Simulation summary

Ta2Se (P4/nmm) by DFT (r2SCAN) → share of sunlight that a flat surface absorbs 46 %, transmittance of daylight through a film 200 nm thick 0.0 %, reflectance at 633 nm 52 %, plasmonic quality −ε1/ε2 at 633 nm 0.11, contrast of the reflectance between polarisations at 633 nm 10 points
BaPd2P2 (P4/mmm, No. 123) by r²SCAN+rVV10 → share of sunlight that a flat surface absorbs 53 %, plasmonic quality −ε1/ε2 at 633 nm 0.00, reflectance at 633 nm 33 %, transmittance of daylight through a film 10 nm thick 49 %, contrast of the reflectance between polarisations at 633 nm 8 points, ratio of the second-greatest to the greatest of the three principal plasma energies 1
SrNiSi2 (Cmcm, No. 63) by DFT (r2SCAN) → share of sunlight that a flat surface absorbs 47 %, plasmonic quality −ε1/ε2 at 800 nm 0.41, reflectance at 800 nm 57 %, transmittance of daylight through a film 10 nm thick 44 %, contrast of the reflectance between polarisations at 800 nm 13 points, ratio of the second-greatest to the greatest of the three principal plasma energies 0.86
YMgSn (I4/mmm, No. 139) by DFT (r2SCAN) → share of sunlight that a flat surface absorbs 51 %, plasmonic quality −ε1/ε2 at 800 nm 0.00, reflectance at 800 nm 46 %, transmittance of daylight through a film 10 nm thick 28 %, contrast of the reflectance between polarisations at 800 nm 14 points, ratio of the second-greatest to the greatest of the three principal plasma energies 1
LiZnAl (Imma, No. 74) by DFT (r2SCAN) → share of sunlight that a flat surface absorbs 29 %, plasmonic quality −ε1/ε2 at 300 nm 1.42, reflectance at 300 nm 69 %, transmittance of daylight through a film 10 nm thick 10 %, contrast of the reflectance between polarisations at 300 nm 12 points
Ca2GaN (Cmcm, No. 63) by r²SCAN+rVV10 → share of sunlight that a flat surface absorbs 54 %, plasmonic quality −ε1/ε2 at 1550 nm 0.68, reflectance at 1550 nm 60 %, transmittance of daylight through a film 10 nm thick 42 %, contrast of the reflectance between polarisations at 1550 nm 51 points, ratio of the second-greatest to the greatest of the three principal plasma energies 0.77
Au2Sb4Te3 (P-3m1, No. 164) by DFT (r2SCAN) → share of sunlight that a flat surface absorbs 15 %, plasmonic quality −ε1/ε2 at 633 nm 1.66, reflectance at 633 nm 85 %, transmittance of daylight through a film 10 nm thick 15 %, contrast of the reflectance between polarisations at 633 nm 6 points, mean ε2 of the transitions between bands from 800 to 2500 nm 117.1
YCu2Al (Fm-3m) by DFT (r2SCAN) → share of sunlight that a flat surface absorbs 45 %, plasmonic quality −ε1/ε2 at 555 nm 0.00, reflectance at 555 nm 44 %, transmittance of daylight through a film 10 nm thick 31 %, contrast of the reflectance between polarisations at 555 nm 0 points, ratio of the second-greatest to the greatest of the three principal plasma energies 1
Mg5Hg3Sb (P6_3/mcm, No. 193) by DFT (r2SCAN) → share of sunlight that a flat surface absorbs 19 %, plasmonic quality −ε1/ε2 at 300 nm 1.97, reflectance at 300 nm 74 %, transmittance of daylight through a film 10 nm thick 18 %, contrast of the reflectance between polarisations at 300 nm 5 points, ratio of the second-greatest to the greatest of the three principal plasma energies 0.73
Ta2BSe2 (R-3m, No. 166) by r²SCAN+rVV10 → share of sunlight that a flat surface absorbs 59 %, plasmonic quality −ε1/ε2 at 633 nm 0.00, reflectance at 633 nm 29 %
TaWSi4 (Cmmm, No. 65) by DFT (r2SCAN) → share of sunlight that a flat surface absorbs 52 %, plasmonic quality −ε1/ε2 at 633 nm 0.00, reflectance at 633 nm 45 %, transmittance of daylight through a film 10 nm thick 19 %
CsCl-type ThSb by DFT (r2SCAN) → share of sunlight that a flat surface absorbs 51 %, plasmonic quality −ε1/ε2 at 800 nm 0.00, reflectance at 800 nm 45 %, transmittance of daylight through a film 10 nm thick 19 %
Th2SnTe (Fm-3m, No. 225) by r²SCAN+rVV10 → share of sunlight that a flat surface absorbs 47 %, plasmonic quality −ε1/ε2 at 532 nm 0.00, reflectance at 532 nm 58 %, transmittance of daylight through a film 10 nm thick 15 %
YNiSi (P6_3/mmc, No. 194) by DFT (r2SCAN) → share of sunlight that a flat surface absorbs 37 %, plasmonic quality −ε1/ε2 at 633 nm 0.58, reflectance at 633 nm 64 %, contrast of the reflectance between polarisations at 633 nm 17 points, ratio of the second-greatest to the greatest of the three principal plasma energies 1
KSbTe (Cmme, No. 67) by r²SCAN+rVV10 → share of sunlight that a flat surface absorbs 36 %, plasmonic quality −ε1/ε2 at 1064 nm 2.26, reflectance at 1064 nm 65 %, transmittance of daylight through a film 10 nm thick 62 %, contrast of the reflectance between polarisations at 1064 nm 85 points
BaLuPd2P2 (P6_3/mmc, No. 194) by DFT (r2SCAN) → share of sunlight that a flat surface absorbs 54 %, plasmonic quality −ε1/ε2 at 633 nm 0.00, reflectance at 633 nm 40 %, transmittance of daylight through a film 10 nm thick 34 %, contrast of the reflectance between polarisations at 633 nm 0 points, ratio of the second-greatest to the greatest of the three principal plasma energies 1
Zr5Te4 (I4/m, No. 87) by DFT (r2SCAN) → share of sunlight that a flat surface absorbs 50 %, plasmonic quality −ε1/ε2 at 800 nm 0.18, reflectance at 800 nm 55 %, transmittance of daylight through a film 10 nm thick 41 %
LuIrSi (Pnma) by r²SCAN+rVV10 → share of sunlight that a flat surface absorbs 54 %, plasmonic quality −ε1/ε2 at 633 nm 0.00, reflectance at 633 nm 42 %, contrast of the reflectance between polarisations at 633 nm 5 points
Pt5Zn3 (Cmmm, No. 65) by DFT (r2SCAN) → share of sunlight that a flat surface absorbs 35 %, plasmonic quality −ε1/ε2 at 532 nm 0.23, reflectance at 532 nm 60 %, transmittance of daylight through a film 10 nm thick 19 %, contrast of the reflectance between polarisations at 532 nm 4 points
kappa-Co3AlC by DFT (r2SCAN) → share of sunlight that a flat surface absorbs 51 %, plasmonic quality −ε1/ε2 at 633 nm 0.00, reflectance at 633 nm 56 %, transmittance of daylight through a film 10 nm thick 25 %, contrast of the reflectance between polarisations at 633 nm 0 points
SrCuSn2 (Cmcm, No. 63) by DFT (r2SCAN) → share of sunlight that a flat surface absorbs 45 %, plasmonic quality −ε1/ε2 at 633 nm 0.00, reflectance at 633 nm 49 %, transmittance of daylight through a film 10 nm thick 29 %
Sn12As2P7 (P3m1) by DFT (r2SCAN) → share of sunlight that a flat surface absorbs 28 %, plasmonic quality −ε1/ε2 at 633 nm 0.31, reflectance at 633 nm 69 %, transmittance of daylight through a film 10 nm thick 11 %, contrast of the reflectance between polarisations at 633 nm 1 points, ratio of the second-greatest to the greatest of the three principal plasma energies 0.97
BaRu2Ge2 (Fddd) by DFT (r2SCAN) → share of sunlight that a flat surface absorbs 53 %, plasmonic quality −ε1/ε2 at 633 nm 0.00, reflectance at 633 nm 44 %, transmittance of daylight through a film 10 nm thick 26 %, contrast of the reflectance between polarisations at 633 nm 14 points, mean ε2 of the transitions between bands from 800 to 2500 nm 23.6
Y2MgAl3 (R-3m) by DFT (r2SCAN) → share of sunlight that a flat surface absorbs 41 %, plasmonic quality −ε1/ε2 at 555 nm 0.24, reflectance at 555 nm 60 %, transmittance of daylight through a film 10 nm thick 19 %, contrast of the reflectance between polarisations at 555 nm 0 points, ratio of the second-greatest to the greatest of the three principal plasma energies 1